At the a mean-field microkinetic model on RPBE//rev-vdW-DF2 (worse than guessing on published processes) level, PtSi growth on Si-terminated PtSi(011) (unit cell with b < a < c) by thermal ALD with PtCl2(CO)2, SiCl4 and H2 dosed in that order (doses: 10 Pa for 2 s then 100 Pa for 10 s then 100 Pa for 10 s, with 5 s purges) (remark: this model missed its lab check; growth from the precursor alone may be false; the model has no sink for the precursor's carbon, so any that stays limits growth; some by-products' volatility is assumed; saturation is unsure, as dense layers rebuild the surface; no growth of PtSi; that may be false, as this functional puts deposition too far uphill; not yet steady) shows a net GPC (Pt, 100 °C) of 0.00 atoms/nm², a net GPC (Si, 100 °C) of -0.0091 atoms/nm², a net GPC (Pt, 300 °C) of 0.00 atoms/nm², a net GPC (Si, 300 °C) of 0.00 atoms/nm², a net GPC (Pt, 400 °C) of 0.13 atoms/nm² and a net GPC (Si, 400 °C) of 0.00 atoms/nm².